compound  symmetry  functional  remark  highest Γ-point phonon frequency [1/cm]
Pd8CuAg  P4/m  EAM (force field)  without LO-TO splitting  214
ScAsSb  P4/nmm  SevenNet-0 (machine-learned potential)  without LO-TO splitting  139